First-principles data

With BEEF-vdW, we obtain for Sb on the Pb site (site 3 of 3) in Pb<sub>4</sub>Hf<sub>3</sub>TiO<sub>12</sub> [No. 6] (1/8 substitution) a net spin moment of the cell of 1.001 μB and a largest spin moment on one atom of 0.765 μB.
Calculations on Ni<sub>5</sub>SiS<sub>2</sub> [No. 139] with rev-vdW-DF2 yield a volume of 13.2 Å³ per atom.
Calculations on TiHf<sub>2</sub>NbO<sub>8</sub>(0 1 0) surface [No. 65] (10.2-Å-thick slab) with DFT-HSE06 yield a density of states within about 0.2 eV of the Fermi level of 0.105 states/eV per atom, a spin polarisation near the Fermi level of 100 % and a largest spin moment on one atom of 0.731 μB.
With DFT-PBEsol, we obtain for the (110) surface of Mg2ScZn [P4mm] (8.9 Å film) a work function of 3.66 eV.
Calculations on Na<sub>3</sub>NbSe<sub>4</sub> [No. 217] with DFT-PBEsol yield an electron effective mass of 0.86 electron masses.
With mBEEF, we obtain for Mo2ReS9TeW2 [Cm] (remark: doubtful: it includes the strain energy of another functional's geometry) an energy of mixing from Mo4ReS9Te and W4ReS9Te in the Cm structure of -0.550 meV/atom.
Calculations on a neutral missing Y atom (next to 1 Au and 1 O) in Y<sub>4</sub>AuGaO [No. 11] (28-atom supercell) with DFT-r2SCAN yield a density of states within about 0.4 eV of the Fermi level of 0.527 states/eV per atom.
With HISS, we obtain for BaSrRhGe [No. 160] a density of states within about 0.4 eV of the Fermi level of 0.778 states/eV per atom.
Calculations on a neutral missing Mo atom in Ta<sub>2</sub>WMoN<sub>4</sub> [No. 10] (32-atom supercell) with DFT-HSE06 yield a density of states within about 0.4 eV of the Fermi level of 0.260 states/eV per atom.
Calculations on a neutral missing Zn atom (site 2 of 5) in Cd<sub>5</sub>Zn<sub>5</sub>S<sub>8</sub>Se<sub>2</sub> [No. 8] (40-atom supercell) with DFT-PBEsol (remark: doubtful) yield a net spin moment of the cell of 0.339 μB and a largest spin moment on one atom of 0.077 μB.
Calculations on a neutral Fr-on-Rb antisite defect in FrRbSb<sub>3</sub> [No. 69] (30 atoms per supercell, pure elements as reference) with SCAN+rVV10 (remark: doubtful: it includes the strain energy of another functional's geometry) yield a formation energy of -0.02 eV.
With DFT-PBEsol, we obtain for a neutral missing Ti atom (site 2 of 3) in HfTi<sub>6</sub>SiC<sub>4</sub> [No. 187] (48 atoms per supercell, pure elements as reference) a formation energy of 5.00 eV.
With DFT-r2SCAN, we obtain for Ti on the Sc site in Ba<sub>2</sub>Sc<sub>2</sub>O<sub>5</sub> [No. 123] (1/8 substitution) (remark: doubtful) a net spin moment of the cell of 0.185 μB and a largest spin moment on one atom of 0.016 μB.
With DFT-PBEsol, we obtain for BaCaGe [No. 62] a formation energy of -0.62 eV per atom.
Calculations on a neutral missing Ga atom (site 6 of 7) in InGa<sub>7</sub>P<sub>5</sub>As<sub>3</sub> [No. 6] (32 atoms per supercell, pure elements as reference) with DFT-r2SCAN yield a formation energy of 4.48 eV.
Calculations on a freestanding sheet of Sn<sub>3</sub>S<sub>5</sub>Se with DFT-r2SCAN (remark: doubtful) yield an ionization energy of 6.89 eV.